1. rock-salt MgO, substitutional hafnium impurity at the magnesium site, q = +1, S = 1/2, no scattering by free electrons or holes: HSE06 (partly with r²SCAN force constants) + T-matrix and Boltzmann transport (remark: the same calculation in r2SCAN missed its lab check on dopants that give free carriers; the defect's scattering is probably a little low; leaves out scattering by the defect's spin or reorientation) threshold defect concentration (lowering the lattice thermal conductivity at 300 K by 10%) 1.3e+19 cm⁻³, threshold defect concentration (lowering the lattice thermal conductivity at 300 K by 50%) 2e+20 cm⁻³
2. zinc-blende GaAs, substitutional chromium impurity at the gallium site, charge state 0, 3 unpaired spins: HSE06 (partly with r²SCAN force constants) + T-matrix and Boltzmann transport (remark: the same calculation in r2SCAN missed its lab check; leaves out scattering by the defect's spin or reorientation; rough, as its electronic state depends on the k-points; rough, as an atom is too loosely held to be harmonic) threshold defect concentration (lowering the lattice thermal conductivity at 300 K by 10%) 1.3e+18 cm⁻³, threshold defect concentration (lowering the lattice thermal conductivity at 300 K by 50%) 4.2e+19 cm⁻³